With rev-vdW-DF2, we obtain for an ordered monolayer of the phosphonic acid C4H11O3P (R-PO(OH)2 → RPO3H* + ½ H2, R = butyl) on bare Ru(10-10) (3.49 molecules per nm², 2 per cell) (remark: this kind of calculation missed its lab check) a film thickness from the topmost atom of the uncoated substrate to the topmost atom of the monolayer, ignoring hydrogen of 7.4 Å. With rev-vdW-DF2, we obtain for an ordered monolayer of the amine C8H19N (R-NH2 → RNH2*, R = octyl) on adsorbate-free Pd(111) surface (4.36 molecules/nm², 2 per cell) (remark: this kind of calculation missed its lab check; r2SCAN+rVV10's magnetism here may be an artefact) a film thickness from the topmost atom of the uncoated substrate to the topmost atom of the monolayer, ignoring hydrogen of 10.0 Å. Calculations on an ordered monolayer of the phosphonic acid C12H24F3O3P (R-PO(OH)2 → RPO3H* + ½ H2, R = 12,12,12-trifluorododecyl) on bare Ag(111) (4.63 molecules per nm², 1 per cell) with rev-vdW-DF2 (remark: this kind of calculation missed its lab check) yield a film thickness from the topmost atom of the uncoated substrate to the topmost atom of the monolayer, ignoring hydrogen of 16.6 Å. Calculations on an ordered monolayer of the carboxylic acid C12H25NO2 (R-COOH → RCOO* + H*, R = 11-aminoundecyl, H* on a surface anion) on pristine GaN(10$\bar{1}$0) (3.04 molecules/nm², 1 per cell) with rev-vdW-DF2 (remark: this kind of calculation missed its lab check) yield a film thickness from the topmost atom of the uncoated substrate to the topmost atom of the monolayer, ignoring hydrogen of 10.3 Å. Calculations on an ordered monolayer of the thiol C6H5F9S (R-SH → RS* + H*, R = 1H,1H,2H,2H-perfluorohexyl, H* on a surface anion) on uncoated wurtzite-phase ZnO (10$\bar{1}$0) (2.39 molecules/nm², 2 per cell) with rev-vdW-DF2 (remark: this kind of calculation missed its lab check) yield a film thickness from the topmost atom of the uncoated substrate to the topmost atom of the monolayer, ignoring hydrogen of 6.8 Å. With rev-vdW-DF2, we obtain for an ordered monolayer of the phosphonic acid C12H27O3P (R-PO(OH)2 → RPO3H* + H*, R = dodecyl, H* on a surface anion) on clean alpha-Al$_2$O$_3$ (1$\bar{1}$02) (2.74 molecules/nm², 2 per cell) (remark: this kind of calculation missed its lab check; protons moved, so the layer isn't quite the equation's product) a film thickness from the topmost atom of the uncoated substrate to the topmost atom of the monolayer, ignoring hydrogen of 10.4 Å. Calculations on an ordered monolayer of the carboxylic acid C12H24O3 (R-COOH → RCOO* + ½ H2, R = 11-hydroxyundecyl) on adsorbate-free Au(111) surface (5.49 molecules/nm², 2 per cell) with rev-vdW-DF2 (remark: this kind of calculation missed its lab check; without the herringbone reconstruction) yield a film thickness from the topmost atom of the uncoated substrate to the topmost atom of the monolayer, ignoring hydrogen of 15.8 Å. With rev-vdW-DF2, we obtain for an ordered monolayer of the silanetriol C18H40O3Si (O-H* + R-Si(OH)3 → O-Si(OH)2R* + H2O, R = octadecyl) on hydroxylated rutile SnO2(110), with 4.7 terminal OH and 4.7 bridging OH per nm² (4.66 molecules/nm², 2 per cell) (remark: this kind of calculation missed its lab check; sensitive to the slab's thickness; the silanes aren't cross-linked) a film thickness from the topmost atom of the uncoated substrate to the topmost atom of the monolayer, ignoring hydrogen of 20.6 Å. With rev-vdW-DF2, we obtain for an ordered monolayer of the sulfonic acid C10H5F17O3S (R-SO3H → RSO3* + H*, R = 1H,1H,2H,2H-perfluorodecyl, H* on a surface anion) on rutile GeO$_2$, clean (110) surface (2.24 molecules/nm², 2 per cell) (remark: this kind of calculation missed its lab check; sensitive to the slab's thickness) a film thickness from the topmost atom of the uncoated substrate to the topmost atom of the monolayer, ignoring hydrogen of 10.2 Å. With rev-vdW-DF2, we obtain for an ordered monolayer of the carboxylic acid C13H26O2 (R-COOH → RCOO* + H*, R = dodecyl, H* on a surface anion) on bare hexagonal La2O3(0001) (2.99 molecules per nm², 2 per cell) (remark: this kind of calculation missed its lab check; includes a rearrangement of the surface) a film thickness from the topmost atom of the uncoated substrate to the topmost atom of the monolayer, ignoring hydrogen of 10.0 Å. With rev-vdW-DF2, we obtain for an ordered monolayer of the amine C8H19N (R-NH2 → RNH2*, R = octyl) on adsorbate-free Re(0001) surface (3.81 molecules/nm², 1 per cell) (remark: this kind of calculation missed its lab check) a film thickness from the topmost atom of the uncoated substrate to the topmost atom of the monolayer, ignoring hydrogen of 8.9 Å. With rev-vdW-DF2, we obtain for an ordered monolayer of the carboxylic acid C5H10O2 (R-COOH → RCOO* + ½ H2, R = butyl) on adsorbate-free Rh(111) surface (4.6 molecules/nm², 2 per cell) (remark: this kind of calculation missed its lab check) a film thickness from the topmost atom of the uncoated substrate to the topmost atom of the monolayer, ignoring hydrogen of 6.6 Å. With rev-vdW-DF2, we obtain for an ordered monolayer of C6H6O (R-OH → RO* + ½ H2, R = phenyl) on pristine RuAl(110) (3.19 molecules/nm², 2 per cell) (remark: this kind of calculation missed its lab check; r2SCAN+rVV10's magnetism here may be an artefact; a ring has leant over, and binds through its carbons) a film thickness from the topmost atom of the uncoated substrate to the topmost atom of the monolayer, ignoring hydrogen of 3.9 Å.